Calculated properties

| compound | space group | case | method | remark | electron effective mass m* [m0] |
|---|---|---|---|---|---|
| InAl2Sb3 | P1 | +1.5% uniaxial strain along [001] | r2SCAN meta-GGA | doubtful | 0.17 |
| SnGe7O8 | Cm | - | rVV10 | - | 0.44 |
| scandium indium gallium oxide (Sc2InGaO6) | P-3m1, No. 164 | (0001) plane strained biaxially by +0.8% | PW91 | - | 0.29 |
| indium gallium aluminum arsenide (InGa3Al2As6) | C2, No. 5 | - | DFT-LDA | - | 0.02 |